Calculated properties

otherwise H-covered 4H-SiC(0001) with bilayer steps, reaction SiCl2(g) + CH3* → CH2(SiHCl2)* (insertion in a surface bond) at a surface C atom at a step's edge, a neighbouring C bears H, 2.62 nm² cell
functional: transition-state theory on RPBE//r2SCAN+rVV10
remark: not checked against measurements
common logarithm of the barrier-crossing frequency per free site, in s⁻¹, from the gas at 1 Torr and 1100 °C: -6.2
common logarithm of the barrier-crossing frequency per free site, in s⁻¹, from the gas at 1 Torr and 1350 °C: -4.8
common logarithm of the barrier-crossing frequency per free site, in s⁻¹, from the gas at 1 Torr and 1600 °C: -3.8